Calculated properties

Crystal	Symmetry	System	Theory	Remark	Result
Sn2GeSi	P21/m	(001) surface, 20.9 Å film, hydrogen-capped	GGA-PBEsol	-	EA 4.17 eV
tetragonal Mn2FeSi	I4/mmm	neutral vacant Si site, 32-site supercell	r²SCAN	-	mean outward relaxation of the nearest neighbours around the defect -0.153 angstrom; largest atomic shift in the host crystal 0.176 angstrom
cubic CuSn2	Fm-3m	-	GGA-PBEsol	-	lattice parameter a 6.396 angstrom
orthorhombic MgZn4O5	Immm	-	rigid-ion Morse (force field)	-	Hill-averaged shear modulus GH 110.9 GPa; E_Hill 277.6 GPa; Poisson's ratio νH in the Hill approximation 0.251; vL (polycrystal) 7.088 km s⁻¹; vt (polycrystal) 4.087 km s⁻¹; Debye temperature derived from elastic moduli 646.0 K
rhombohedral Ga2CrAlO6	R3	-	GGA-PBEsol	-	C44 109.5 GPa; ω_max(Γ) of the simulation cell 685.5 1/cm; largest single-site spin moment (m_max) 2.783 μB; magneto-crystalline anisotropy energy per atom (positive values indicate an easy axis) 0.001 meV/atom; uniaxial magnetocrystalline anisotropy constant Ku (positive for easy axis) 0.022 MJ/m³; orbital magnetic moment of the most magnetic element -0.032 μB
monoclinic Fe2PdMn5Co	Cm	-	GGA-PBEsol	doubtful	density of electronic states g(E) within roughly 0.4 eV on either side of the Fermi level 1.240 states/eV per atom; largest single-site spin moment (m_max) 2.492 μB; alloy formation enthalpy from the C2/m parent compounds Fe2PdMn6 and Fe2PdCo6 -17.05 meV/atom
CsIBr	Cm	-	HSE	-	bulk modulus B0 6 GPa
orthorhombic Sr5CaHfO8	Immm	-	GGA-PBEsol	-	static dielectric constant κ 15.4
Sc3GaO	Pm-3m	F substituting for O, 1 in 7	r²SCAN	-	density of electronic states g(E) within roughly 0.4 eV on either side of the Fermi level 0.697 states/eV per atom
triclinic Pd6Bi5AsSb2	P1	pair in the far arrangement	optB88-vdW	-	density of electronic states g(E) within roughly 0.4 eV on either side of the Fermi level 0.467 states/eV per atom
Ru3PtGeSi3	-	(110) film, about 11 Å thick, with V for the outermost Si	GGA-PBEsol	-	WF 4.78 eV
tetragonal La3Ag2Zn(1 0 1) surface	P4/mmm	10.6 Å thick layer	DFT-LDA	-	WF 3.27 eV
zircon-type ZrSiO4	-	B replacing Si, 1 out of 8	DFT-LDA	-	net spin magnetization integrated over the cell 1 μB; largest single-site spin moment (m_max) 0.172 μB
orthorhombic FePd6Au5	Cmmm	-	GGA-PBEsol	-	lowest zone-center optical phonon frequency (negative if imaginary) 79.03 1/cm
monoclinic Au5Ag5Al2	C2/m	Ni replacing Al, 1 out of 6	r²SCAN	-	density of electronic states g(E) within roughly 0.4 eV on either side of the Fermi level 0.291 states/eV per atom
trigonal HfZrCN(11-20) surface	P3m1	8.0 Å thick layer	AM05	-	WF 2.77 eV
CdSiSb2	-	(110)-oriented slab, ~9 Å thick, indexed on the ordered crystal's axes	SG4	-	valence band maximum below the vacuum level 4.52 eV
ZrTi4Co	P4/mmm	-	HSE	-	density of electronic states g(E) within roughly 0.2 eV on either side of the Fermi level 0.663 states/eV per atom; spin polarization near the Fermi level -3.21 %; largest single-site spin moment (m_max) 1.524 μB
rhombohedral MgLa2GeO6	R-3	Fe replacing Mg, 1 out of 4	r2SCAN+rVV10	-	energy of substitution 3.77 eV
cubic NbV4In	F-43m	neutral vanadium-on-In antisite defect, 24-site supercell	HSE	-	density of electronic states g(E) within roughly 0.4 eV on either side of the Fermi level 0.824 states/eV per atom
Ga2TeS	-	neutral vacant Ga site (next to 1 Ga, 2 S and 1 Te) in a sheet, 32-site supercell	DFT-LDA	doubtful	WF 5.62 eV
orthorhombic CuAsSe	Pnma	neutral vacant Cu site, supercell size: 24 atoms, reference: pure elements	HSE	doubtful: it includes the strain energy of another functional's geometry	formation enthalpy 0.78 eV
orthorhombic NaIO3(1 0 0) surface	Pnma	9.6 Å thick layer	r2SCAN+rVV10	-	EA 3.26 eV
monoclinic Li2CaI4(1 1 0) surface	C2/m	4.3 Å thick layer	SevenNet-0 (machine-learned potential)	-	E_surf 0.14 J/m2
monoclinic Ba2Mg6In	C2/m	La replacing Ba, 1 out of 8	r2SCAN+SOC	doubtful: it includes the strain energy of another functional's geometry	energy of substitution 0.00 eV
Fe6Ga2B	P31m	-	HISS	-	density of electronic states g(E) within roughly 0.4 eV on either side of the Fermi level 0.197 states/eV per atom; spin polarization near the Fermi level -25.96 %; largest single-site spin moment (m_max) 3.020 μB
Mg5Cu	P-62m	(10-10) surface, 18.4 Å film	DFT-LDA	doubtful: it includes the strain energy of another functional's geometry	E_surf 0.88 J/m2
monoclinic Na2TlInS4	P2/m	neutral vacant Na site (site 2 of 2), 32-site supercell	r²SCAN	-	mean outward relaxation of the nearest neighbours around the defect 0.038 angstrom; largest atomic shift in the host crystal 0.100 angstrom
monoclinic Cs2AuCuSe2	C2/m	-	PET-OMAD-S (machine-learned potential)	-	bulk modulus B0 16 GPa
tetragonal YNbAsO(1 0 0) surface	P4/nmm	5.9 Å thick layer	HSE	-	calculated band gap 0.00 eV
tetragonal Cd4ZnTe5(1 0 0) surface	I-4	5.1 Å thick layer	HSE	-	average nearest-neighbor distance 2.689 angstrom; vertical distance between the film's topmost and bottommost nuclei 4.150 angstrom; shortest nearest-neighbor distance 2.658 angstrom
orthorhombic Sc5Ga2Te	Fmmm	-	HISS	-	density of electronic states g(E) within roughly 0.4 eV on either side of the Fermi level 0.767 states/eV per atom